Calculated properties

compound, symmetry, case, theory, remark, net p spin on the atom (in its PAW sphere) [electrons]
alpha-aluminum(III) oxide, "R-3c, No. 167", "N substitutional on O paired with an interstitial H atom, charge -1, spin 1/2, about C1 symmetry, nucleus: O with 4 Al at 1.87 to 1.99 Å and 1 H at 2.04 Å, 2.04 Å from the atom with the most spin", HSE06 hybrid DFT, this charge is never the stable one, 0.042
α-quartz SiO2, P3221, "As on Si's site next to B on Si's site, charge -1, spin 1/2, about C1 symmetry, nucleus: O with 1 Si at 1.60 Å and 1 As at 1.89 Å, 1.89 Å from the atom with the most spin", HSE06 hybrid DFT, this charge is never the stable one, 0.179
monoclinic hafnium(IV) oxide, "P21/c, No. 14", "B substitutional on Hf, charge +1, spin 1, about C1 symmetry, nucleus: O with 3 Hf at 2.11 to 2.24 Å and 1 O at 2.19 Å, 3.84 Å from the atom with the most spin", HSE06 hybrid DFT, "a lower, rearranged state exists", 0.554
beta-trisilicon tetranitride, -, "Y substitutional on Si, charge +1, spin 1, about Cs symmetry, nucleus: N with 3 Si at 1.73 to 1.75 Å, 2.59 Å from the atom with the most spin", HSE06 hybrid DFT, -, 0.081